Simulation summary

gas-phase ion-pair formation e⁻ + GaMe(dmae) → GaMe⁺ + dmae⁻ + e⁻, dmae: 2-dimethylaminoethoxo / r2SCAN-D4//ωB97X-D3(BJ) (remark: not checked against measurements) / thermochemical threshold at 0 K 8.96 eV
gas-phase dissociative electron attachment e⁻ + tBuI → CH3CICH3⁻ + CH3, parent molecule: tert-butyl iodide / CCSD(T)//ωB97X-D3(BJ) (remark: not checked against measurements) / thermochemical threshold at 0 K 2.81 eV
the gas-phase dissociative electron attachment e⁻ + Ga(NH2)3 → Ga(NH2)2⁻ + NH2 / PBE0-D3(BJ)//ωB97X-D3(BJ) (remark: not checked against measurements) / thermochemical threshold at 0 K 2.33 eV
gas-phase dissociative ionization e⁻ + SiMe2(OH) → SiMe2⁺ + OH + 2 e⁻ / PBE0-D3(BJ)//ωB97X-D3(BJ) (remark: not checked against measurements) / thermochemical threshold at 0 K 11.92 eV
electron-induced cleavage of a free RuF₂(CO) molecule into neutral RuF₂, the CO⁺ fragment ion and 2 outgoing electrons / ωB97M-V//ωB97X-D3(BJ) (remark: not checked against measurements) / thermochemical threshold at 0 K 15.14 eV
formation of the Co(CO)⁺/Cl⁻ ion pair in electron collisions with free CoCl(CO) molecules / r2SCAN-D4//ωB97X-D3(BJ) (remark: not checked against measurements) / thermochemical threshold at 0 K 8.40 eV
gas-phase ion-pair formation e⁻ + GeMe(CF3) → GeMe⁺ + CF3⁻ + e⁻ / ωB97M-V//ωB97X-D3(BJ) (remark: not checked against measurements) / thermochemical threshold at 0 K 7.92 eV
gas-phase dissociative electron attachment e⁻ + MoO2(Me-amd)2 → MoO(Me-amd)2⁻ + O, Me-amd: N,N'-dimethylacetamidinato / B2GP-PLYP-D3(BJ)//ωB97X-D3(BJ) (remark: not checked against measurements) / thermochemical threshold at 0 K 6.03 eV
the gas-phase dissociative ionization e⁻ + TiCpCl3 → TiCl3 + Cp⁺ + 2 e⁻ / ωB97M-V//ωB97X-D3(BJ) (remark: not checked against measurements) / thermochemical threshold at 0 K 11.27 eV
gas-phase ion-pair formation e⁻ + ZnMe(SMe) → ZnMe⁺ + SMe⁻ + e⁻ / CCSD(T)//ωB97X-D3(BJ) (remark: not checked against measurements) / thermochemical threshold at 0 K 8.92 eV
the gas-phase ion-pair formation e⁻ + Si(NH2)(NMe2)3 → Si(NMe2)3⁺ + NH2⁻ + e⁻ / B2GP-PLYP-D3(BJ)//ωB97X-D3(BJ) (remark: not checked against measurements) / thermochemical threshold at 0 K 8.84 eV
gas-phase ion-pair formation e⁻ + SiPhF2 → SiF2⁻ + Ph⁺ + e⁻ / B2GP-PLYP-D3(BJ)//ωB97X-D3(BJ) (remark: not checked against measurements) / thermochemical threshold at 0 K 10.17 eV